Formula  Symmetry  System  Functional  Remark  Calculated band gap [eV]  expt.
HfTi2N2  Immm  (010) surface, 6.1 Å film  DFT (PBEsol)  -  0.00  -
antiperovskite Ca3SnO  Pm-3m  -  SCAN  doubtful: the gap is so narrow that the bands may be crossed or inverted  0.10  -
Mn3Fe4  C2/m  (110) surface, 7.6 Å film  DFT (PBEsol)  -  0.00  -
Ni3CoFe2  P-3m1  -  r²SCAN-L  -  0.00  -
Pd3Ge4  R-3m  (11-20) surface, 5.9 Å film  DFT (PBEsol)  -  0.00  -
Sn2FeZr3Hf3  P-62m  -  r2SCAN meta-GGA  -  0.00  -
ordered WSe0.5Te1.5  P2_1/m  freestanding sheet, 2 layers  HSE06 hybrid DFT  -  1.43  -
Sn2ZnHf6  -  slab model of the (10-10) surface, about 13 Å thick (on the ordered crystal's own axes), with In for the outermost Sn  DFT-LDA  -  0.00  -
cubic barium disilicide  -  (001) surface plane, 11.7 Å film  DFT (PBEsol)  -  0.00  bulk BaSi2 (Pnma): band gap = 1.3 eV
AlTi3O  Cmcm  (110) surface plane, 5.8 Å film  HSE06 hybrid DFT  -  0.00  -
ZnRh5Mo4  P4/mmm  (101) surface plane, 8.1 Å film  HISS  -  0.00  -
FeYF6  C2/m  (100) surface plane, 10.5 Å film  HSE06 hybrid DFT  -  4.08  -
ordered SnS1.5Se0.5  P-1  freestanding sheet, 2 layers  SCAN+rVV10  -  1.45  -
NbScN2  P6_3/mmc  -  HSE06 hybrid DFT  -  0.47  -
Sn2V  P6_222  -  HSE06 hybrid DFT  -  0.00  -
ZrTiCrN3  I4mm  -  BEEF-vdW  -  0.00  -
Cu5Rh  P4/mmm  (110) surface plane, 5.5 Å film  HSE06 hybrid DFT  -  0.00  -
Be2HgZn3S6  C2  (100) surface, 5.6 Å film  HSE06 hybrid DFT  -  3.26  -
ScLa4Mg3  -  slab model of the (110) surface, about 11 Å thick  HSE06 hybrid DFT  -  0.00  -
Ru4WTi3  R-3m  (11-20) surface plane, 6.5 Å film  HSE12s  -  0.00  -
PdSrF6  R-3m  -  HISS  -  5.47  -
Hf4CN  Cmmm  (010) surface plane, 3.8 Å film  r2SCAN meta-GGA  -  0.00  -
Al4Mg2Sr3  C2/m  -  HISS  -  0.00  -
CuP3O8  C2/m  -  DSH  -  6.88  -